Computed values

cubic ScAl [Pm-3m], Pd diffusing by the vacancy mechanism, Sc-site substitutional–vacancy pair, vacancy also on the Sc site / PBEsol on r2SCAN geometries (remark: not checked against measurements; the whole cell distorts, so it may depend on the cell's size; an upper bound; activation energies built on it missed their lab check) / E<sub>m</sub> (3D) 1.60 eV / highest saddle-point energy for solute jumps, relative to the most stable solute–vacancy pair 1.54 eV
cubic Sc2O3 [Ia-3], Zr migration by the vacancy mechanism, path: the lowest for long-range travel, on Sc's site, paired with a vacancy of Sc, charge -2 / hybrid DFT (HSE06) (remark: not checked against measurements) / barrier height for migration 3.08 eV
Pt [Fm-3m], In migration by the vacancy mechanism, path: the lowest for long-range travel, on Pt's site, paired with a vacancy of Pt / RPBE / barrier height for migration 1.14 eV
N interstitial diffusion within the plane of the Σ5 (210)[001] symmetric tilt GB in CsCl-type NiAl / DFT (r2SCAN) (remark: not checked against measurements) / migration barrier E<sub>m</sub>, [001] direction 0.78 eV / migration barrier E<sub>m</sub>, [1-20] direction 1.76 eV / excess migration barrier over bulk for the easiest direction 0.24 eV / migration barrier in the easiest direction minus the bulk's, plus the segregation energy -1.51 eV